r2SCAN-D4//ωB97X-D3(BJ) gives gaseous Sn(NMe2)4 (name: tetrakis(dimethylamido)tin (TDMASn)) (remark: not checked against measurements) a vertical IE of 6.75 eV, an adiabatic ionisation energy of 6.77 eV, an adiabatic electron affinity (AEA) of 0.60 eV and an anion vertical electron detachment energy (VEDE) of 1.45 eV. ωB97M-V//ωB97X-D3(BJ) gives gaseous WO2(OH) (name: hydroxodioxotungsten) (remark: not checked against measurements) a vertical IE of 9.79 eV, an adiabatic ionisation energy of 9.21 eV, an EA (vertical) of 2.03 eV, an adiabatic electron affinity (AEA) of 2.21 eV and an anion vertical electron detachment energy (VEDE) of 2.36 eV. r2SCAN-D4//ωB97X-D3(BJ) predicts that gaseous SCl3 (name: sulfur trichloride) (remark: not checked against measurements) has a vertical IE of 9.39 eV, an EA (vertical) of 2.53 eV and an anion vertical electron detachment energy (VEDE) of 3.94 eV. r2SCAN-D4//ωB97X-D3(BJ) gives gaseous MnF4 (name: manganese tetrafluoride) (remark: not checked against measurements; the double hybrid and the other functionals disagree) a vertical IE of 11.96 eV. r2SCAN-D4//ωB97X-D3(BJ) gives gaseous Ir(allyl)2 (name: bis(allyl)iridium) (remark: not checked against measurements) a vertical IE of 7.29 eV, an adiabatic ionisation energy of 6.74 eV, an EA (vertical) of 1.00 eV, an adiabatic electron affinity (AEA) of 1.27 eV and an anion vertical electron detachment energy (VEDE) of 1.40 eV. PBE0-D3(BJ)//ωB97X-D3(BJ) predicts that gaseous SiMe3(OEt) (name: ethoxytrimethylsilane) (remark: not checked against measurements) has a vertical IE of 9.36 eV and an adiabatic ionisation energy of 8.95 eV. CCSD(T)//ωB97X-D3(BJ) predicts that gaseous MgCpH (name: (cyclopentadienyl)hydridomagnesium) (remark: not checked against measurements) has a vertical IE of 9.02 eV and an adiabatic ionisation energy of 8.55 eV. B2GP-PLYP-D3(BJ)//ωB97X-D3(BJ) predicts that gaseous ScCl2(OEt) (name: dichloro(ethoxo)scandium) (remark: not checked against measurements) has a vertical IE of 10.83 eV, an adiabatic ionisation energy of 10.01 eV, an EA (vertical) of 0.89 eV, an adiabatic electron affinity (AEA) of 1.12 eV and an anion vertical electron detachment energy (VEDE) of 1.36 eV.